DFT results

According to PET-OMat-S (machine-learned potential), FeCo2Pt4Ni (P2/m, monoclinic) ((100) biaxial strain, ε = +0.5%) has a volume per atom of 13.5 Å³/atom.
According to MACE-MPA-0 (machine-learned potential), Mn2Fe5Pd3 (P2/m, monoclinic) has a volume per atom of 13.1 Å³/atom.
At the HSE06 hybrid DFT level, Pb5Sn2Se7 (Immm, orthorhombic) (Immm-type order, 29% pairs of dissimilar atoms) (remark: doubtful: it includes the strain energy of another functional's geometry) shows an energy relative to the Immm ordering with 43% unlike pairs of -0.278 meV per atom.
According to RPA@PBEsol, L12 VRh3 (remark: doubtful: it includes the strain energy of another functional's geometry) has a ΔHf of -0.41 eV atom⁻¹.